Calculated properties

compound, symmetry, experiment, theory, result
bromine chloride (BrCl), No. 63, -, TASK, theoretical smallest direct gap 2.590 eV
magnesium bismuth oxide MgBi2O6, No. 162, "MgBi2O6 (trirutile, P42/mnm): band gap = 1.61 eV", HSE06, theoretical band gap 1.76 eV